Calculated properties

Within RPBE//rev-vdW-DF2, the decomposition of surface-bound IrF6 to surface-bound IrF5 and F on Ir(211) with 7.3 coadsorbed NH per nm² (surface cell area 1.09 nm²) (remark: includes a transfer of charge that depends on the cell, and is probably overstated; the layer rearranges into a higher form than its reference, and a lower one may exist) is found to have a forward barrier E_a,fwd, referenced to the adsorbed reactant of 1.53 eV.
Within rev-vdW-DF2, CH3CH(CH3)OH(ads) → CH3CH(CH3)O(ads) + H(ads) on Me-amd-precovered (2.5 nm⁻²) Rh(111) (1.57 nm² cell, Me-amd: N,N'-dimethylacetamidinate) (remark: this method missed its lab check on clean surfaces' barriers) is found to have a forward barrier E_a,fwd, referenced to the adsorbed reactant of 0.71 eV.